DFT results

Calculations on N4 Ti2 V1 Zr1 (P2/m) (under biaxial strain of -1% in the (010) plane) with DFT-PBEsol yield a total magnetic moment per atom of 0.06 Bohr magnetons per atom.

Calculations on Co2 Fe2 N1 (P4/mmm) (under biaxial strain of -1.2% in the (001) plane) with LAK yield a total magnetic moment per atom of 1.81 Bohr magnetons per atom.

Calculations on Fe2 O9 Pb3 W1 (P3̄m1) with DFT-r2SCAN yield a total magnetic moment per atom of 0.00 Bohr magnetons per atom.

Measurements on FeAlO3 (orthorhombic, Pna21) at ambient pressure find a saturation moment per atom of 0.08 μB (powder, approximate, spontaneous magnetization per Fe). With PBEsol+U, we obtain for FeAlO3 (R32) (at 6 GPa) a total magnetic moment per atom of 0.00 Bohr magnetons per atom.

In experiments on Bi1 Mn1 (P63/mmc), the saturation moment per atom is 1.9 μB (low-temperature phase (LTP), low temperature, approximate, magnetometer). With revTPSS, we obtain for Bi1 Mn1 (P6₃/mmc) a total magnetic moment per atom of 1.75 Bohr magnetons per atom.

With DFT-r2SCAN, we obtain for weberite-type Na₂NiCrF₇ a total magnetic moment per atom of 0.45 Bohr magnetons per atom.

Calculations on Cd1 Ni1 O2 (P3m1) (with the lattice vectors of CdZnO₂) with DFT (LDA) yield a total magnetic moment per atom of 0.50 Bohr magnetons per atom.

With DFT-PBE, we obtain for As4 Ba1 Co2 (Fddd) a total magnetic moment per atom of 0.14 Bohr magnetons per atom.

With PBE+U, we obtain for Ba1 Fe2 O7 Sb2 (R32) a total magnetic moment per atom of 0.00 Bohr magnetons per atom.

Calculations on eskolaite (Cr₂O₃) with WC yield a total magnetic moment per atom of 0.00 Bohr magnetons per atom.

Calculations on Co4 Fe1 Mg18 Ni3 (Cm) with DFT-PBE yield a total magnetic moment per atom of 0.19 Bohr magnetons per atom.

With rev-vdW-DF2, we obtain for Mo2 Nb1 Re1 S8 (P3m1) (under biaxial strain of +1.5% in the (0001) plane) a total magnetic moment per atom of 0.03 Bohr magnetons per atom.

Calculations on CrHfN2 (P4/mmm) with DFT (LDA) yield a total magnetic moment per atom of 0.70 Bohr magnetons per atom.

Calculations on Mn3 Si1 (I4/mmm) (with the lattice vectors of Mn₃Ga) with DFT-PBE yield a total magnetic moment per atom of 0.25 Bohr magnetons per atom.

With revPBE, we obtain for PbRuO3 (I4/mcm) a total magnetic moment per atom of 0.27 Bohr magnetons per atom.

With DFT-PBEsol, we obtain for Al1 O3 V1 (R32) (+3% [112̄0] uniaxial strain) a total magnetic moment per atom of 0.40 Bohr magnetons per atom.

With DFT-PBEsol, we obtain for Co4GeSi (Pmc21) a total magnetic moment per atom of 0.20 Bohr magnetons per atom.

Calculations on Cl4 Li2 Mn1 (Fmmm) with DFT (LDA) yield a total magnetic moment per atom of 0.00 Bohr magnetons per atom.

Calculations on S4 Sn1 V1 (P2/m) (-1.6% [001] uniaxial strain) with DFT (LDA) yield a total magnetic moment per atom of 0.10 Bohr magnetons per atom.

Calculations on Fe1 Mn1 Ni1 Pt1 (Pmmm) with DFT-PBE yield a total magnetic moment per atom of 1.78 Bohr magnetons per atom.

Calculations on Be3 Ti1 (R3̄m) (+2.4% [112̄0] uniaxial strain) with DFT-PBEsol yield a total magnetic moment per atom of 0.18 Bohr magnetons per atom.

Calculations on Co3 Fe2 Ni3 (Pmmm) with DFT-PBE yield a total magnetic moment per atom of 1.52 Bohr magnetons per atom.

With DFT-r2SCAN, we obtain for Al1 Co1 (P6̄m2) a total magnetic moment per atom of 0.46 Bohr magnetons per atom.

Calculations on TiCoPtAl (Pmmm) (-2.4% biaxial strain in the (001) plane) with DFT-r2SCAN yield a total magnetic moment per atom of 0.33 Bohr magnetons per atom.